First-principles data

Calculations on trigonal Cd8S7Se (space group #156) with PBE0@PBE yield a calculated electronic band gap of 2.47 eV.

Calculations on monoclinic WAsI (space group #6) (-4.5% (001) biaxial strain) with vdW-DF-C09 yield a N(E) within ~0.4 eV of E_F of 0.506 states/eV per atom, a strain energy per atom of 55.96 meV atom⁻¹ and a mean in-plane stress (negative in compression) of -9.396 GPa.

Calculations on rhombohedral Ag2FBr (space group #166) with LDA (remark: doubtful: it includes the strain energy of another functional's geometry) yield an enthalpy of formation of -0.67 eV/atom.

Calculations on orthorhombic LaCoCu (space group #62) with PBE yield a total magnetic moment per atom of 0.00 Bohr magnetons per atom.

With PBE, we obtain for Nb4VC5 (space group R-3m) (at 6 GPa) a calculated electronic band gap of 0.00 eV.

With PBEsol, we obtain for BaFe2TiO6 (space group R3) (+2% uniaxial strain along [0001], other dimensions held) a hole effective mass (harmonic mean over directions) of 1.619 m_0, a largest single-site spin moment (m_max) of 3.639 Bohr magnetons, a strain energy per atom of 2.770 meV atom⁻¹ and a uniaxial stress (tension positive) of 4.195 GPa.

Calculations on an atomically thin sheet of BiSBr (both in-plane lattice constants changed by +1.5%) with PBEsol yield an electron effective mass m* of 0.13 m_0.

Calculations on monoclinic Pd2PSb2Cl (space group #4) with r2SCAN yield a N(E) within ~0.4 eV of E_F of 0.274 states/eV per atom.

Calculations on hexagonal CdLaPd (space group #189) with PBEsol yield a N(E) within ~0.2 eV of E_F of 0.670 states/eV per atom.

Calculations on HfTi3N4 (space group P4/mmm) with MACE-MPA-0 (machine-learned potential) yield an enthalpy of formation of -1.78 eV/atom.

With TASK, we obtain for tetragonal LuBi2O4Cl (space group #123) (-1.5% (001) biaxial strain) a calculated E_g (direct) of 3.106 eV.

With PBE, we obtain for cubic Tb4Ru6CoGe6 (space group #229) a lattice constant a of 8.366 Å.